First-principles data

According to rev-vdW-DF2, CHCCCHCHC adsorbed on Ni/Si-terminated NiSi(111) (remark: this method missed its lab check) has a formation energy ΔE_f with respect to gaseous CH₄ and H₂ of 7.78 eV.